Simulation summary

Formula	Symmetry	Theory	Largest lasting moment of a d shell in the paramagnet [μB]	Largest instantaneous moment of a d shell [μB]	Mass enhancement of the quasiparticles
CaFe₂NSi₂	I4/mmm	PBEsol+DMFT	0.977	1.912	2.607
CuTiZr₂	P4/mmm	PBEsol+DMFT	0.103	1.640	1.045
O₆PbRu₂	P-31m	PBEsol+DMFT	0.780	1.832	1.872
MoIr2Al	P4/mmm	PBEsol+DMFT	0.088	1.765	1.073